DFT results

| Compound | Case | Theory | Remark | Result |
|---|---|---|---|---|
| gas-phase reaction AlI3 + H2S → AlI2(SH) + HI | - | transition-state theory on PBE0-D3(BJ) | not checked against measurements; the saddle lies below the separated products; the barrier from the reactants' complex may be much higher | log10(k′/s⁻¹), with k′ the pseudo-first-order rate constant at 100 Pa co-reactant and 200 °C 2.3; log10(k′/s⁻¹), with k′ the pseudo-first-order rate constant at 100 Pa co-reactant and 300 °C 2.4; log10(k′/s⁻¹), with k′ the pseudo-first-order rate constant at 100 Pa co-reactant and 400 °C 2.5 |
| amorphous Ga-Zn-O with Ga:Zn = 1:5 | O atom (bonded to 2 Ga and 2 Zn; 3.08 Å from the defect) at an O vacancy holding one H (charge +1; as H on metal; the missing O was bonded to 1 Ga and 3 Zn; nearest metals Zn at 1.5 Å, Zn at 2.1 Å, Zn at 2.1 Å, Ga at 2.4 Å and Zn at 3.4 Å) | LAK on r2SCAN geometries | such values missed their lab check; a learned potential made the glass; the sign means little, as η is near 1 | ¹⁷O quadrupolar coupling constant C_Q -2.43 MHz |